First-principles data

Ag2ZnSnTe4 [I-4], +2.25% biaxial strain in the (001) plane by HSEsol -> computed min. direct gap 0.811 eV, E(ε) − E(0) 4.551 meV atom⁻¹, average of the two in-plane principal stresses (tension taken as positive) 1.021 GPa
KTlO2 (potassium thallium oxide) [R3m] by hybrid DFT (HSE06) -> computed min. direct gap 2.132 eV